Computed values

Crystal  Space group  Case  Functional  Remark  Result
cubic Ba₂Sb  No. 225  -  HSEsol  -  density of states within about 0.2 eV of the Fermi energy 0.507 states/eV per atom; mean Fermi velocity ⟨v_F⟩ 5.054 10⁵ m/s
tetragonal Zn₂Cu₃Ta  No. 123  -  DFT-PBEsol  -  density of states within about 0.2 eV of the Fermi energy 0.404 states/eV per atom; Drude ħω_p (rms average over x, y and z) 6.428 eV; ab-plane unscreened plasma frequency 7.214 eV; ω_p ∥ c 4.457 eV; directionally averaged resistivity–mean free path product 9.117 10⁻¹⁶ Ω m²; bulk resistivity × MFP, basal plane 7.138 10⁻¹⁶ Ω m²
VSn2Se4Te2  C2/m  -  DFT-HSE06  not the ground state  density of states within about 0.2 eV of the Fermi energy 0.336 states/eV per atom; spin polarization near the Fermi level 6.96 %; maximum local spin moment 1.904 Bohr magnetons
hexagonal CuNi₂Ru  No. 187  +0.5% (112̄0) biaxial strain  HSE03  -  density of states within about 0.2 eV of the Fermi energy 0.687 states/eV per atom; mean Fermi velocity ⟨v_F⟩ 4.853 10⁵ m/s; strain energy per atom 0.654 meV/atom; mean biaxial stress (tension positive) 1.718 GPa
hexagonal CuZn₃  No. 194  -  DFT (LDA)  -  density of states within about 0.2 eV of the Fermi energy 0.238 states/eV per atom
monoclinic SnSbTe₃  No. 11  lattice fixed to that of GeSbTe₃  SCAN  doubtful  density of states within about 0.2 eV of the Fermi energy 0.416 states/eV per atom
Pt7Ni2  P-31m  -  optB86b-vdW  -  density of states within about 0.2 eV of the Fermi energy 1.639 states/eV per atom; spin polarization near the Fermi level -40.26 %; maximum local spin moment 0.856 Bohr magnetons
LaRhNiGa2  I-4m2  -  DFT-HSE06  -  density of states within about 0.2 eV of the Fermi energy 0.507 states/eV per atom; arithmetic mean of the Voigt and Reuss shear moduli 46.71 GPa; E_VRH 121.7 GPa; C11 159.3 GPa; C12 87.65 GPa; C13 74.92 GPa
cubic BiAgLiNa  No. 216  -  DFT-HSE06  -  density of states within about 0.2 eV of the Fermi energy 0.009 states/eV per atom
YV2Ge2  I4/mmm  -  DFT-r2SCAN  -  density of states within about 0.2 eV of the Fermi energy 0.355 states/eV per atom; Drude ħω_p (rms average over x, y and z) 3.152 eV; ab-plane unscreened plasma frequency 3.788 eV; directionally averaged resistivity–mean free path product 22.84 10⁻¹⁶ Ω m²; bulk resistivity × MFP, basal plane 16.07 10⁻¹⁶ Ω m²; ρ_0 × λ (∥ c) 144.9 10⁻¹⁶ Ω m²
orthorhombic TaZr₂C₃  No. 71  -  DFT-PBEsol  -  density of states within about 0.2 eV of the Fermi energy 0.248 states/eV per atom; Drude ħω_p (rms average over x, y and z) 5.440 eV; directionally averaged resistivity–mean free path product 12.35 10⁻¹⁶ Ω m²
tetragonal AgY₂Cd  No. 123  -2.4% (001) biaxial strain  DFT-HSE06  -  density of states within about 0.2 eV of the Fermi energy 0.679 states/eV per atom; mean Fermi velocity ⟨v_F⟩ 4.674 10⁵ m/s; strain energy per atom 8.646 meV/atom; mean biaxial stress (tension positive) -1.114 GPa
rhombohedral RhMgBa₂  No. 160  -  optB88-vdW  -  density of states within about 0.2 eV of the Fermi energy 1.000 states/eV per atom; mean Fermi velocity ⟨v_F⟩ 2.614 10⁵ m/s
WRuNi2  I-4m2  -  DFT-PBEsol  -  density of states within about 0.2 eV of the Fermi energy 0.888 states/eV per atom; mean Fermi velocity ⟨v_F⟩ 2.792 10⁵ m/s; arithmetic mean of the Voigt and Reuss shear moduli 118.3 GPa; E_VRH 312.9 GPa; C11 373.1 GPa; C12 252.0 GPa
TaMo2W3  P4/mmm  on the lattice of TaNb2W3  SCAN  -  density of states within about 0.2 eV of the Fermi energy 0.422 states/eV per atom
Ni3Sn  P63/mmc  +0.8% biaxial strain in the (10-10) plane  DFT-r2SCAN  -  density of states within about 0.2 eV of the Fermi energy 0.585 states/eV per atom; strain energy per atom 1.653 meV/atom; mean biaxial stress (tension positive) 2.548 GPa